Ga₂O₃ (amorphous), one Ar atom, at one cell's bottleneck, in a ring of 5 Ga and 5 O atoms, centred 1.12 Å from the nearest atom of the undisturbed glass, closest contact Ar to O 2.57 Å, at the transition state / r²SCAN+rVV10 (remark: a learned potential made the glass; bonds of the glass change; a lower path may be missing) / Bader charge of Ar -0.02 e / largest displacement of an atom of the glass 1.76 Å / strain energy of the glass 2.71 eV
Ti₂AlC [P6₃/mmc], interstitial Ar atom (Arᵢ), most stable site, Ar next to 2 Ti and 3 Al, host Al displaced off the lattice sites / r2SCAN meta-GGA / Bader charge of Ar -0.43 e / Bader volume of Ar 17.4 Å³